## oxygen adatom on Si-terminated PtSi(011) (axes chosen so that b < a < c)
rev-vdW-DF2 results
remark: the surface itself rearranges
shortest bond from adsorbate O to surface Si: 1.67 Å

## PSG with a 1:8 P:Si atomic ratio (modeled as Si32P4O74), one H2 molecule, at one cell's bottleneck, in a ring of 6 Si and 6 O atoms, centred 2.15 Å from the nearest atom of the undisturbed glass, closest contact H to O 2.25 Å
PBE0-D3(BJ) on r2SCAN+rVV10 geometries results
remark: not checked against measurements; the glass is a bond-switching model
barrier to permeation (highest point of the easiest path through the glass, relative to the free gas): 0.40 eV
barrier to diffusion (highest point of the easiest path through the glass, relative to the lowest site): 0.56 eV

## amorphous Al2O3 with 7.2 OH per nm², reaction Ru(tmm)(CO)3 → Ru(tmm)(CO)2* + CO (Ru(tmm)(CO)3 = tricarbonyl(trimethylenemethane)ruthenium) at a full inhibitor layer of (dimethylamino)trimethylsilane (bound by SiMe3(NMe2) + H* → SiC3H9* + C2H7N; 2.7 per nm²), 1.11 nm² cell
r2SCAN+rVV10 results
remark: not checked against measurements; a higher saddle may lie on the way; from a constrained structure, not a true saddle; one patch of a glass that a learned potential made; the slab has a lower form
transition-state energy (relative to the separated reactants): 2.58 eV
activation barrier (from the adsorbed state): 3.24 eV
shift of the transition-state energy by the inhibitor (inhibited less uninhibited surface, each at its best site): 1.79 eV

## gadolinium-doped HfO2 in the polar Pca2_1 phase, Gd on 6.25% of cation sites with compensating V_O on 1.56% of O sites, (111) film at -1% biaxial strain, one quasi-random Hf30Gd2O63 cell, single domain, axis 1 the long one and 3 along the polarization as counted from fluorite
r2SCAN results
remark: not checked against measurements
elastic constant C11: 390 GPa
elastic constant C22: 400 GPa
elastic constant C33: 398 GPa
elastic constant C23: 134 GPa
elastic constant C13: 123 GPa
elastic constant C12: 157 GPa

## the reaction AlH3* + ScI3* → AlH3I* + ScI2* on Al/Sc-terminated Al3Sc(111)
harmonic transition-state theory on rev-vdW-DF2 results
remark: this method missed its lab check on barriers; a pose with a barely broken bond is lower; the barrier may be too low, as DFT didn't follow the whole path
log10 of the backward rate constant in s⁻¹ (300 °C, per site at unit coverages): 12.4

## amorphous SiO2 with 4.1 OH/nm², HfCl4 adsorbed on a full inhibitor layer of pivalic acid (bound by tBuCOOH + OH* → C5H9O2* + H2O; 2.8 per nm²), 1.45 nm² cell, gas at 10 Pa
transition-state theory on ωB97M-V//r2SCAN+rVV10 results
remark: not checked against measurements; one patch of a glass that a learned potential made; the slab has a lower form; with estimated vibrations
log10 of the equilibrium fractional coverage by the intact molecule, ignoring reactions (250 °C): -1.0

## Al8Mo3 (C2/m)
r2SCAN results
remark: not checked against measurements; it has a gap in HSE06, so may be no metal
Fermi surface area summed over both spins: 0.675 Å⁻²
mean Fermi velocity: 2.47 ×10⁵ m/s
density of states at the Fermi level: 0.0330 states/(eV atom)

## wurtzite AlN with 8.33% Zn and 8.33% Zr on the cation sublattice, (0001) film at 0% biaxial strain, one quasi-random Al40Zn4Zr4N48 cell
HSE06 on r2SCAN+rVV10 geometries results
remark: this method missed its lab check
calculated band gap (counting any defect levels): 3.53 eV

## interstitial oxygen in amorphous indium gallium zinc oxide (In:Ga:Zn = 1:3:2), Fermi level at the conduction band minimum, against ½O2
DD-PBE0 results
remark: a learned potential made the glass; not checked against measurements, and a related check on crystals missed
standard deviation over sites of the formation energy (charge 0): 0.20 eV
standard deviation over sites of the formation energy (charge -2): 0.34 eV

## amorphous InGaZnO4 cooled from the melt at 3 K/ps, O atom (bonded to 1 In, 1 Ga and 2 Zn; 2.91 Å from the defect) at an O vacancy (charge 0; the missing O was bonded to 3 In and 1 Zn; nearest metals In at 1.4 Å, In at 2.0 Å, In at 2.7 Å, Zn at 2.7 Å and Ga at 3.1 Å)
r2SCAN results
remark: not checked against measurements; a learned potential made the glass; it may ionize in a larger cell; with the core hole its sign may differ
initial-state O 1s binding-energy shift (relative to its element's mean in the defect-free film): 0.70 eV
initial-state O 1s binding-energy shift (relative to the same atom without the defect): 0.26 eV

## gas-phase dissociative electron attachment e⁻ + Rh(allyl)(CO)3 → Rh(CO)3 + allyl⁻
r2SCAN-D4//ωB97X-D3(BJ) results
remark: not checked against measurements
thermochemical threshold energy at 0 K: 1.86 eV

## zinc-blende AlN co-doped with 4.17% Hf on the cation sublattice and 4.17% C on the anion sublattice, stress-free, one quasi-random Al46Hf2C2N46 cell
PBEsol results
remark: not checked against measurements
lattice constant a: 4.408 Å